DFT results

Calculations on neutral W_Tl in Tl2WCl6 in No. 225 (simulation box of 36 atoms) with GGA-PBE yield a mean radial displacement of the defect's first coordination shell (positive outward) of -0.345 Å and a maximum host-atom displacement of 0.355 Å.

Calculations on neutral Vac_P in Ca4PBiO in No. 107 (simulation box of 35 atoms) with GGA-PBE yield a mean radial displacement of the defect's first coordination shell (positive outward) of 0.053 Å and a maximum host-atom displacement of 0.241 Å.

Calculations on a neutral Zn vacancy (site 5 of 5) in Zn5SSe4 in Cm (30-atom cell) with GGA-PBE yield a mean radial displacement of the defect's first coordination shell (positive outward) of -0.124 Å and a maximum host-atom displacement of 0.132 Å.

Calculations on neutral W_Zr in ZrWCB in No. 160 (simulation box of 28 atoms) with GGA-PBE yield a mean radial displacement of the defect's first coordination shell (positive outward) of -0.066 Å and a maximum host-atom displacement of 0.087 Å.

Calculations on neutral Ge_Sb in ScGe2SbTe5 in No. 156 (simulation box of 36 atoms) with rVV10 yield a mean radial displacement of the defect's first coordination shell (positive outward) of -0.049 Å and a maximum host-atom displacement of 0.094 Å.

With GGA-PBEsol, we obtain for neutral Pd_Zn in Li2Pd4ZnSn in No. 166 (simulation box of 32 atoms) a mean radial displacement of the defect's first coordination shell (positive outward) of 0.068 Å and a maximum host-atom displacement of 0.093 Å.

Calculations on a neutral W-on-V antisite (site 1 of 2) in V2WMoS8 in Pmm2 (24-atom cell) with PBE+D3(BJ) yield a mean radial displacement of the defect's first coordination shell (positive outward) of 0.044 Å and a maximum host-atom displacement of 0.048 Å.

With GGA-PBEsol, we obtain for neutral Vac_Sr in SrZn2P2 in No. 164 (simulation box of 30 atoms) a mean radial displacement of the defect's first coordination shell (positive outward) of 0.008 Å and a maximum host-atom displacement of 0.039 Å.